MACE-MPA-0 (machine-learned potential) gives the (100) facet of La4In2O (lanthanum indium oxide) [I4/mmm] (7.3-Å-thick slab) a surface energy σ of 0.7 J/m^2.
DFT-PBEsol predicts that the (100) facet of Au-Zn-In compound Au2Zn2In [P4/mbm] (7.8-Å-thick slab) has a surface energy σ of 0.8 J/m^2.
DFT-r2SCAN predicts that the (100) facet of ordered Cd0.2Hg0.4Zn0.4Te [I-4m2] (6.7-Å-thick slab) has a surface energy σ of 0.3 J/m^2.
DFT-r2SCAN predicts that the (110) surface of SrPdTe [I41md] (9.4 Å film) has a surface energy σ of 0.6 J/m^2.